Calculated properties

Crystal & Space group & System & Functional & Remark & Result \\
\hline
orthorhombic CdCu$_2$S$_2$Se$_2$Si(110) & Fmm2 & 13.9 Å thin film & BEEF-vdW & - & CBM depth below vacuum 5.14 eV \\
tetragonal BaMoO$_4$ & - & Ti$_\text{Mo}$ defect, 1 of 4 replaced & r2SCAN+rVV10 & - & total magnetic moment per cell 2 μ_B; largest local spin magnetic moment μ$_{spin}$ 0.662 μ_B \\
tetragonal Bi$_2$CaCu & P4/nmm & Sn$_\text{Bi}$ defect (8-fold site), 1 of 16 replaced & HSE06 & - & density of electronic states g(E) within roughly 0.4 eV on either side of the Fermi level 0.386 states/eV per atom \\
trigonal Br$_6$MnRbV & P312 & Vac$_\text{Br}^{0}$ defect, supercell size: 27 atoms & r²SCAN & doubtful: the cells may be in different spin or electronic states, so their differences needn't come from the stated change & density of electronic states g(E) within roughly 0.4 eV on either side of the Fermi level 0.210 states/eV per atom \\
monoclinic LaNi$_2$O$_4$ & C2/c & - & r2SCAN50 & - & computed HOMO-LUMO energy gap ΔE$_{HL}$ 4.685 eV; largest local spin magnetic moment μ$_{spin}$ 1.275 μ_B \\
orthorhombic CaGa$_2$Mg$_5$ & Immm & - & HSE06 & - & computed band-gap energy 0.00 eV \\
tetragonal CrNb$_2$Pt$_9$ & P4/mmm & Cr$_\text{Pt}^{0}$ defect (site 2 of 4), supercell size: 24 atoms & r²SCAN & - & density of electronic states g(E) within roughly 0.4 eV on either side of the Fermi level 0.583 states/eV per atom; spin polarization near E$_F$ 11.21 %; total magnetic moment per cell 11.96 μ_B; largest local spin magnetic moment μ$_{spin}$ 3.663 μ_B \\
monoclinic BeTe$_2$Zn & Cm & - & r²SCAN & - & volume 25.5 Å3/atom \\
BaAuIn2Ge & I4mm & Cd substituting for In, 1 in 10 & r²SCAN & - & density of electronic states g(E) within roughly 0.4 eV on either side of the Fermi level 0.334 states/eV per atom \\
hexagonal CuPt$_2$ & P6$_3$/mmc & - & r²SCAN & - & lattice constant a 2.718 angstrom; lattice parameter c 13.32 angstrom; mass density 17.67 g cm⁻³; ⟨d$_{NN}$⟩ 2.637 angstrom; shortest interatomic contact 2.637 angstrom \\
trigonal SSb$_2$Y$_3$ & P$\bar{3}$m1 & Pb$_\text{Sb}$ defect, 1 of 8 replaced & LDA & - & density of electronic states g(E) within roughly 0.4 eV on either side of the Fermi level 0.301 states/eV per atom \\
monoclinic Al$_7$As$_6$B$_2$InN$_4$ & Pm & - & TM & - & density of electronic states g(E) within roughly 0.4 eV on either side of the Fermi level 0.189 states/eV per atom \\
rhombohedral In$_4$PdPt$_2$ & R$\bar{3}$m & - & PET-OMAD-S (machine-learned potential) & - & elastic constant C$_{44}$ 45.20 GPa; Poisson's ratio (Hill) 0.412 \\
orthorhombic RuV$_4$W & Cmmm & - & r2SCAN+SOC & - & computed band-gap energy 0.00 eV \\
tilasite (AsCaFMgO$_4$) & - & P$_\text{As}$ defect, 1 of 4 replaced & HSE06 & - & computed largest E$_g$ near the Fermi energy 6.475 eV; computed HOMO-LUMO energy gap ΔE$_{HL}$ 6.475 eV \\
trigonal NOP & P3$_2$ & C$_\text{N}$ defect, dopant: C, 11.1% & PBEsol & - & computed largest E$_g$ near the Fermi energy 3.728 eV; computed HOMO-LUMO energy gap ΔE$_{HL}$ 0.598 eV \\
Sr3CaFe4O12 & Amm2 & neutral O vacancy (site 5 of 5), 40-atom cell, from the pure elements & PBEsol & - & formation energy E$_f$ 1.84 eV \\
TiCl2I & Cmcm & - & r2SCAN+D3(BJ) & doubtful: the cell's symmetry or starting geometry may have kept it from a lower structure & density of electronic states g(E) within roughly 0.4 eV on either side of the Fermi level 0.632 states/eV per atom; spin polarization near E$_F$ 29.19 %; largest local spin magnetic moment μ$_{spin}$ 0.145 μ_B \\
monoclinic Cu$_2$GeO$_4$ & C2/c & B$_\text{Ge}$ defect, 1 of 4 replaced & HSE06 & doubtful & total magnetic moment per cell 0.000 μ_B; largest local spin magnetic moment μ$_{spin}$ 0.712 μ_B \\
monoclinic Ga$_4$Y$_5$ & C2/m & - & r²SCAN & - & nearest-neighbor distance averaged over Ga atoms 2.592 angstrom \\
Ba3SSe2 & C2/c & neutral Se vacancy (site 1 of 2), 36-atom cell & r²SCAN & - & mean radial displacement of the defect's first coordination shell (positive outward) 0.081 angstrom; displacement d$_{max}$ of the most displaced host atom 0.105 angstrom \\
tetragonal As$_2$GaIn$_5$P$_4$ & P$\bar{4}$m2 & - & r²SCAN & - & lattice constant a 4.165 angstrom; lattice parameter c 17.74 angstrom \\
orthorhombic As$_3$Ga$_2$In$_3$Sb$_2$(100) & Imm2 & 4.3 Å thin film & HISS & - & computed band-gap energy 1.47 eV \\
rhombohedral HInK(11$\bar{2}$0) & R$\bar{3}$m & 5.1 Å thin film & HSE06 & - & computed band-gap energy 0.69 eV \\